Simulation summary

formula  space group  case  method  substitution energy [eV]
HfZrGe2O8  #82  Al substitutional on Ge (AlGe) (site 2 of 2), on 1 of 4 sublattice sites  PET-OMat-S (machine-learned potential)  -1.44